DFT results

rev-vdW-DF2 run on sublimation of 1/3 Os3(CO)12(s) to OsC4O4(g), molecular crystal, space group P21/c, Z = 4 in the primitive cell (remark: this method missed its lab check on differences between like compounds; this functional's sublimation energies depend on the pseudopotentials) finished: static sublimation energy (no vibrations) = 186.7 kJ/mol, sublimation enthalpy at 298 K = 180.5 kJ/mol
HSE06 on r2SCAN geometries run on amorphous ternary oxide containing indium and zinc in a mole ratio of 1 to 1, Zn atom (bonded to 5 O; to 4 O without the defect; 2.64 Å from the defect) at interstitial H (charge +1; as a hydroxyl; nearest metals Zn at 2.5 Å, In at 2.6 Å, In at 2.6 Å, Zn at 2.6 Å and Zn at 2.9 Å) (remark: such values missed their lab check; a learned potential made the glass; includes a lasting rearrangement of the glass) finished: quadrupole coupling C_Q of ⁶⁷Zn = 15.0 MHz
r2SCAN+rVV10 run on amorphous Si4O5N2 network, reaction Si-O + NH3 → Si-NH2 + H-O of one molecule with one Si-O bond, at one Si–O–Si linkage of 91°, 1.65 Å breaking bond selected for a low-energy saddle point, target Si bonded to 2 O and 2 N, leaving O to 2 Si (remark: not checked against measurements; a learned potential made the glass) finished: energy of the molecule beside the bond before it reacts (relative to the free gas and the empty glass) = -0.38 eV
rev-vdW-DF2//r2SCAN+rVV10 run on F-covered bixbyite In2O3(111) with 3.4 F atoms per nm², reaction In* + 3 F* + 3 Ga(NMe2)3(g) → In vacancy + In(NMe2)3(g) + 3 GaF(NMe2)2(g) at a top In atom (originally bonded to 3 O and 3 F), surface area of 1.78 nm² per cell (remark: r2SCAN+rVV10 missed its lab check on which materials etch) finished: overall reaction energy per atom removed = 5.08 eV
HSE06 on r2SCAN geometries run on rearranged form of bare β-Ga2O3(010), recoil ejection of O from the surface, oxygen at the very top of the slab, attached through 2 O–Ga bonds, recoiling perpendicularly outward, 0 K, 1.37 nm² cell (remark: not checked against measurements) finished: frozen-atom removal energy (to take neutral O far away with every atom frozen) = 6.22 eV
HSE run on ordinary Ga–O bond in the vicinity of the interface of amorphous HfO2 on amorphous InGa3Zn2O8, 1.6 Å into the amorphous InGa3Zn2O8 from interface 2, total charge 0, reaction: among the atoms of Ga-O + H2, a step that breaks Ga-O, In-O, In-O, Hf-O, Hf-H and H-H and forms In-H, O-Hf and O-H (remark: one path at one site in one model; the reactants have a lower arrangement; not checked against measurements) finished: energy of the initial state relative to the neutral site alone and H2 in the gas = 0.92 eV
r2SCAN+rVV10 run on alpha-cristobalite SiO2 (101) surface carrying 4.9 × 10¹⁴ single silanols/cm², band of the bend of OH bonded to Si (mixed with the motion of the slab's own bonds; Si-O stretch of OH bonded to Si; 2 modes per cell) at the reacting site before the step O-H* + Hf(NEtMe)4 → O-Hf(NEtMe)3* + HNEtMe, in-plane cell area of 1.6 nm² finished: share of the named motion in the band = 54 %
HSE06 ΔSCF on r2SCAN geometries run on a-InGaZnO (In:Ga:Zn = 2:1:1), metal with a share of the trapped electrons at an O vacancy holding one H (charge -1; with two electrons trapped on metals) (remark: not checked against measurements; a learned potential made the glass; most sites may ionize in a larger cell; some sites aren't minima in HSE06; some sites include a lasting rearrangement of the glass; most sites are probably less stable than at charge +1) finished: scatter (1σ) of the core-level In 3d binding-energy shift (over 17 sites where that is In) = 0.22 eV
HSE06 on r2SCAN geometries run on a-InGaZnO (In:Ga:Zn = 1:1:2), O atom (bonded to 1 In, 1 Ga and 1 Zn; 3.31 Å from the defect) at interstitial H (charge -1; as H on metal; nearest metals Zn at 1.7 Å, In at 1.9 Å, Zn at 3.2 Å, Ga at 3.3 Å and Ga at 3.3 Å) (remark: such values missed their lab check; a learned potential made the glass; usually not the lowest form at this charge; the sign means little, as η is near 1) finished: quadrupole coupling C_Q of ¹⁷O = 4.54 MHz
HSE run on an N dangling bond (backed by three Ga) near the interface of Al2O3 on GaN(0001), 1.2 Å into the GaN from interface 2, the N face, (000-1), of GaN against Al2O3 (remark: one site in one model) finished: net spin moment (charge state -1) = 0.00 μB, length of the N atom's shortest bond, to Ga (charge state -1) = 1.864 Å, intrinsic atomic orbital (IAO) charge of the N atom (charge state -1) = -0.92 e
scalar-relativistic CCSD(T) run on an isolated pair of neutral Cl and Y atoms, lowest electronic state found, head-on collision, by centre-of-mass energy (remark: not checked against measurements) finished: distance of closest approach (at 3000 eV) = 0.3659 Å
r2SCAN-D4//ωB97X-D3(BJ) run on dissociative electron attachment to gas-phase SnH2(OH) forming OH⁻ and SnH2 (remark: not checked against measurements) finished: thermochemical threshold energy at 0 K = 1.24 eV
HSE run on Ag3BO3 in R32, r2SCAN structure (remark: its Fermi surface is small, so slight doping could change this greatly; the lattice has imaginary phonons at 295 K in one or more functionals) finished: ballistic conductance per area (across the (0001) plane) = 0.00524 ×10¹⁵ S/m², ballistic conductance per area (across the (10-10) plane) = 0.00645 ×10¹⁵ S/m², ballistic conductance per area (across the (11-20) plane) = 0.00648 ×10¹⁵ S/m², ballistic conductance per area (across the (10-11) plane) = 0.00547 ×10¹⁵ S/m²
r²SCAN run on a-InGaZnO (In:Ga:Zn = 4:1:1), In atom (neighbours O at 2.10, 2.14, 2.18, 2.21 and 2.23 Å; H at 2.05 Å; nearest metal In at 3.21 Å; 2.05 Å from the defect) at an O vacancy holding two H (charge +2; as one H on metal and a hydroxyl; the missing O was bonded to 3 In and 1 Ga; nearest metals In at 2.2 Å, In at 2.2 Å, In at 2.3 Å, Ga at 2.4 Å and In at 3.1 Å) (remark: not checked against measurements; a learned potential made the glass; without the cell's charged background, about 0.2 eV higher per unit of positive charge; with the core hole its sign may differ) finished: initial-state In 1s binding-energy shift (relative to its element's mean in the defect-free film) = 0.08 eV, initial-state In 1s binding-energy shift (relative to the same atom without the defect) = 0.26 eV
r2SCAN+rVV10 run on clean Si(100)-p(2×2) surface with asymmetric dimers, C atom (bonded to 3 H and C) of intact adsorbed EtSH, adsorbate coverage of 0.85 per nm² (remark: at best metastable, as a reacted form is lower) finished: bond length C-H = 1.09 Å, bond length C-C = 1.51 Å, height above the adsorbate-free surface's top heavy atom = 2.8 Å
r²SCAN run on low-density a-InGaZnO4 (ρ = 5.53 g/cm³), Zn atom (bonded to 4 O; 3.46 Å from the defect) at an O vacancy (charge +2; the missing O was bonded to 1 Ga and 3 Zn; nearest metals Ga at 2.3 Å, Zn at 2.6 Å, Zn at 3.1 Å, Zn at 3.5 Å and Ga at 3.6 Å) (remark: such values missed their lab check; a learned potential made the glass; the sign means little, as η is near 1) finished: quadrupole coupling C_Q of ⁶⁷Zn = -25.9 MHz, field-gradient asymmetry η = 0.98
LAK ΔSCF on r2SCAN geometries run on amorphous ternary oxide containing indium and gallium in a mole ratio of 1 to 1, O atom (of those within 4 Å) whose 1s level changes most at an O vacancy holding two H (charge 0) (remark: not checked against measurements; a learned potential made the glass; some sites include a lasting rearrangement of the glass) finished: core-level O 1s binding-energy shift (relative to its element's mean in the defect-free film, mean over 4 sites) = 0.01 eV, core-level O 1s binding-energy shift (relative to its element's mean in the defect-free film, lowest of 4 sites) = -0.37 eV, core-level O 1s binding-energy shift (relative to its element's mean in the defect-free film, highest of 4 sites) = 0.40 eV, scatter (1σ) of the core-level O 1s binding-energy shift (over 4 sites) = 0.42 eV
LAK + Landauer transport run on S-doped Σ9 (221)[1-10] symmetric tilt grain boundary in fcc Cu, substitutional at Cu site, 5.21 solute atoms/nm² (remark: the same calculation in r2SCAN missed its lab check on pure metals' clean boundaries) finished: specific resistance added to the clean boundary's = 0.563 fΩ m², specific resistance = 0.817 fΩ m², mean electron reflection probability = 48.1 %, Landauer conductance per area = 0.5896 ×10¹⁵ S/m²
optB86b-vdW on r2SCAN geometries run on Zr in P63/mmc, Ni impurity (remark: the same calculation in r2SCAN missed its lab check) finished: equilibrium activation energy of diffusion as an interstitial, from its most stable site = 0.49 eV
PBE0-D3(BJ)//ωB97X-D3(BJ) run on gaseous Ga(vinyl), name: vinylgallium (remark: not checked against measurements; more diffuse functions might bind the anion more; the ion is at best metastable) finished: adiabatic electron affinity = 0.16 eV, anion vertical detachment energy = 0.17 eV
r²SCAN run on a-InGaZnO (In:Ga:Zn = 2:1:2), O atom (bonded to 2 In, 1 Ga and 1 Zn; 2.96 Å from the defect) at interstitial H (charge -1; as a hydroxyl; nearest metals Ga at 2.3 Å, In at 2.4 Å, Zn at 2.7 Å, In at 2.7 Å and Zn at 2.8 Å) (remark: such values missed their lab check; a learned potential made the glass; it may ionize in a larger cell; metals trap two of the electrons, and in HSE06 such forms are almost never as stable as charge +1) finished: quadrupole coupling C_Q of ¹⁷O = -1.74 MHz, field-gradient asymmetry η = 0.68
optB88-vdW//rev-vdW-DF2 run on dissociation of adsorbed SiCl2 into SiCl* and Cl* on Si-terminated TaSi2(10-12) (remark: the same calculation in rev-vdW-DF2 missed its lab check; the saddle is mainly another motion than the bond's breaking) finished: activation barrier from the adsorbed reactant = 0.32 eV, energy of the transition state relative to the gas-phase reactant = -1.65 eV
rev-vdW-DF2 run on substitutional Cl at a top-layer Si site of the Si-terminated NiSi2(111) surface, Cl shifts off the site during geometry optimization (remark: this method missed its lab check on pure metals; metastable, as the impurity lies lower away from the site) finished: substitution energy (Cl taken from gaseous HCl minus ½ H2, Si returned to solid Si) = 0.22 eV, segregation energy (from the like site 4.6 Å deep, negative if this site is favored) = -2.62 eV
RPBE//rev-vdW-DF2 run on the reaction HCOOH* → COOH* + H* on Mo(110) precovered with 5.3 Br per nm², 1.12 nm² cell (remark: the barrier may be too high, as the path starts above the reactants' lowest state; the layer rearranges into a higher form than its reference, and a lower one may exist; any barrier to entering the layer is left out) finished: energy of the transition state relative to the gas-phase reactant = 0.44 eV
optB88-vdW on rev-vdW-DF2 geometries run on anatase-type TiO2 with a clean exposed (101) plane, ordered monolayer of the sulfonic acid C4H10O3S (R-SO3H → RSO3* + H*, R = butyl, H* on a surface anion), 2-molecule cell, 3.45 molecules/nm² (remark: this kind of calculation missed its lab check; such changes were mostly too negative) finished: change in work function on coating (the step in the vacuum level, with no band bending) = -1.00 eV
r2SCAN+rVV10 run on a free-standing (100) film of 8 cation layers cut from polar orthorhombic (Pca21) Hf0.5Zr0.5O2, polar axis c, Hf and Zr in alternate planes, with 2 H2O taken up on each face per 26 Å² cell (remark: not checked against measurements) finished: mean bond length of O bound to 2 cations (at the polarization's positive face) = 2.01 Å, mean Bader charge of O bound to 2 cations (at the polarization's positive face) = -1.27 e, mean bond length of O bound to 3 cations (at the polarization's positive face) = 2.13 Å, mean Bader charge of O bound to 3 cations (at the polarization's positive face) = -1.34 e, mean bond length of OH bound to 2 cations (at the polarization's positive face) = 2.20 Å, mean Bader charge of OH bound to 2 cations (at the polarization's positive face) = -0.70 e
r²SCAN run on HfO2:La,F (antipolar Pbca, La = 6.25% of cations, F = 3.12% of anions), no applied stress, one SQS realization with cell contents Hf30La2O62F2 (remark: not checked against measurements) finished: energy relative to the polar Pca21 phase = -7.7 meV per formula unit
r²SCAN run on S substituting for Al at the metastable form of the coincidence interface of RuAl(110) with O-terminated α-quartz SiO2(0001), solute on the most compressed Al site, one per 1.26 nm², 10:6 cell match, 0° rotation, SiO2 strain 1.1% and -1% (remark: not checked against measurements; an idealized interface, with no sites tried inside the SiO2; the partner has distorted; the clean interface may be only metastable; may not be fully relaxed; the host has moments that may be an artifact; the interface was relaxed in a higher electronic state) finished: segregation energy from a substitutional site in bulk RuAl (negative if bound) = -0.49 eV
ωB97M-V//r2SCAN+rVV10 run on amorphous Ta2O5 with 4.7 OH/nm², reaction [C6H5N]H* + Ru(EtCp)2 → [C6H5N]Ru(EtCp)* + EtCpH (Ru(EtCp)2 = bis(ethylcyclopentadienyl)ruthenium) at a full inhibitor layer of aniline (bound by aniline + OH* → C6H6N* + H2O; 3.9 per nm²), less one molecule per cell,, A = 1.27 nm² per cell (remark: not checked against measurements; crowded by its periodic images; one patch of a glass that a learned potential made; the slab has a lower form) finished: activation barrier (from the adsorbed state) = 3.04 eV
CCSD(T)//ωB97X-D3(BJ) run on reaction SiF2(SH)(g) + e⁻ → SiF2⁻(g) + SH(g) (remark: not checked against measurements) finished: thermochemical threshold energy at 0 K = 1.47 eV
ωB97M-V//ωB97X-D3(BJ) run on the gas-phase dissociation BMe(OH)2⁺ → B(OH)2⁺ + CH3 (remark: not checked against measurements) finished: dissociation energy at 0 K = 0.69 eV
DLPNO-CCSD(T)/CBS//B3LYP-D4 plus ωB97M-V/SMD solvation run on reaction HF + Ge(OH)2(GeH3)2 → GeH4 + GeF(OH)2(GeH3) in aqueous solution, 1 molar in pure water, molecules treated as undissociated, explicit solvent omitted (remark: checked against only a few measurements; the continuum hydrates HF too weakly) finished: Gibbs energy of reaction at 25 °C = -48.6 kJ/mol